Simulation summary

crystal, symmetry, system, measured, theory, remark, result
C7H4Cl2O, P21, at 2 GPa, -, HSE06+D3(BJ), -, calculated band gap 3.37 eV
Bi2O3, P-421c, +0.5% biaxial strain in the (001) plane, "unstrained Bi2O3 (β, tetragonal, P-421c): band gap 2.58 eV", DFT-r2SCAN, -, calculated smallest direct gap 2.030 eV
ordered LaYO2I1.5Br0.5, I4mm, -, -, MACE-MPA-0+D3(BJ) (machine-learned potential), -, volume 23.7 Å³ per atom
IrN2, P21/c, -2.25% biaxial strain in the (100) plane, -, TM, -, calculated band gap 0.38 eV
HfNbSe3Te, P3m1, -, -, rVV10, -, lowest optical phonon at the zone centre (negative if imaginary) 23.29 cm⁻¹
ordered Cd0.4Zn0.6S0.2Te0.8, R3m, -, -, Stillinger-Weber (force field), -, lowest optical phonon at the zone centre (negative if imaginary) 32.80 cm⁻¹
NaBaTiBiO6, F-43m, -, -, DFT-r2SCAN, doubtful, hole mass (harmonic mean over directions) 1.333 m_e
TiNb2Ge, Cmcm, -, -, DFT-HSE06, -, bulk modulus 174 GPa
La2FeCoO6, R-3, -, -, DFT-PBEsol, -, energy of formation -2.47 eV per atom
Ag2In3Sn, C2/m, -, -, optB88-vdW, -, volume 24.0 Å³ per atom
ordered Ta0.5Nb0.5C, P-6m2, at 20 GPa, -, DFT-PBEsol, -, density of states within about 0.2 eV of the Fermi level 0.394 states/eV per atom; mean Fermi velocity 4.573 10⁵ m/s
KLaSn2O6, P4/mmm, uniaxial [100] strain of -2.4%, -, HSE06@PBE, -, calculated band gap 3.33 eV